a free-standing (101) film of 6 cation layers cut from tetragonal (P42/nmc) Hf0.5Zr0.5O2, indexed on a 3.6 × 3.6 × 5.2 Å cell, Hf and Zr in alternate planes, bare, doped with 1 Be for Hf and 1 O vacancy per 45 Å² cell, dopants in the second cation layer by one-shot HSE06 on r²SCAN+rVV10 orbitals and geometries (remark: the same calculation in r2SCAN+rVV10 missed its lab check; the doped film is only metastable; the doped film is only metastable with the dopants in the middle; includes a rearrangement of a face with the dopants in the middle) → E$_{seg}$(Be) vs. slab center, negative means segregation is favored -1.001 eV per Be
free-standing (100) slab of polar orthorhombic (Pca21) HfO$_{2}$ with 6 cation layers, polar axis c, 1×2 cell, bare, doped with 1 Be for Hf and 1 O vacancy per 51 Å² cell, dopants in the outermost cation layer by PBEsol on r²SCAN+rVV10 geometries (remark: the same calculation in r2SCAN+rVV10 missed its lab check; the doped film is only metastable; the doped film is only metastable with the dopants in the middle; includes a rearrangement of a face with the dopants in the middle) → E$_{seg}$(Be) vs. slab center, negative means segregation is favored -1.760 eV per Be